Formula & Space group & Case & Functional & Remark & Magnetic moment [Bohr magnetons per atom] & experiment \\
\hline
BaSrFe$_2$O$_6$ & P4/mmm & shear strain of +6.75% between the [001] and [100] directions & DFT-PBEsol & - & 0.72 & - \\
Rb$_4$OsO$_4$ & C2/m & - & DFT (LDA) & - & 0.22 & - \\
PbTi$_2$HfO$_6$ & Fm$\bar{3}$m & at a pressure of 8 GPa & optB86b-vdW & doubtful & 0.10 & - \\
MnFe2Al3 & P4/mmm & - & WC & - & 0.51 & - \\
Mg$_2$CrTaN$_4$ & P2/m & ε_[100] = +1.5%, uniaxial & DFT-HSE06 & - & 0.00 & - \\
BaYMn4P4 & P4/mmm & - & DFT-r2SCAN & - & 0.83 & - \\
HgVF$_6$ & R$\bar{3}$ & - & DFT (LDA) & - & 0.12 & - \\
Sr$_2$CrSbO$_6$ & C2/m & moments aligned ↑↑↓ & mBEEF & - & 0.10 & - \\
Pd$_2$NiGa & P4/mmm & - & MS-B86bl & - & 0.20 & - \\
Cr$_2$GeN & P6$_3$/mmc & - & DFT-HSE06 & - & 1.46 & - \\
cubic double perovskite Ba$_2$CdOsO$_6$ & - & - & PBEsol+SOC & - & 0.17 & - \\
CoNi$_5$ & P4/mmm & - & DFT-r2SCAN & - & 0.91 & - \\
MoMn2Al5 & I4/mmm & - & DFT-HSE06 & - & 0.85 & - \\
NpIr$_2$Ge$_2$ & I4/mmm & - & DFT-r2SCAN & - & 0.84 & - \\
ZrMn6GaSi5 & P-6m2 & - & PBEsol+SOC & - & 0.77 & - \\
HfFe2 & Fd-3m & spins parallel & r2SCAN+SOC & - & 1.16 & HfFe2 (MgCu2 type, Fd-3m): saturation moment per atom = 0.973 μB \\